We ran DFT (r2SCAN) on V_O + H near the interface of a-SiO₂ on a-InGaZnO₄ (model 2) (0.4 Å into the a-SiO₂ from interface 1) (remark: one site in one model; includes a wider rearrangement of the stack; the passivant doesn't stay bonded at the defect; an unsure charge correction; its depth differs with its charge; not checked against measurements) and found that its H binding energy relative to interstitial H 5.0 Å into a-SiO₂, positive if bound, EF at the VBM of a-InGaZnO₄ is 1.58 eV.